Simulation summary

Within HISS, O vacancy close to the Ge(001)/GeO2 interface (0.6 Å into the amorphous GeO2 from interface 1, total charge 0, reaction: among the atoms of Ge-Ge + HCl, a step that breaks Ge-Ge and O-H and forms Ge-Cl, Ge-O, Ge-H and Ge-O) (remark: one path at one site in one model; may include a change elsewhere in the stack; not checked against measurements) is found to have a relative energy of the initial state (zero: separated neutral site and HCl gas molecule) of 1.05 eV and an EFS relative to neutral site + HCl(g) of -0.85 eV.
an O vacancy near the interface of amorphous SiO2 on monolayer MoS2 (2.5 Å into the amorphous SiO2 from interface 1, total charge 0, reaction: Si-Si + HCl → Si-Cl + H-Si) was studied in r²SCAN+rVV10 (remark: one path at one site in one model; not checked against measurements), where its relative energy of the initial state (zero: separated neutral site and HCl gas molecule) equals -0.56 eV, its transition-state energy relative to the isolated neutral site and gas-phase HCl equals 0.27 eV and its EFS relative to neutral site + HCl(g) equals -2.64 eV.